Calculated properties

At the PBEsol level, LiAg₃Cl₄ (I4̄2m, #121) shows a formation energy of -0.77 eV per atom.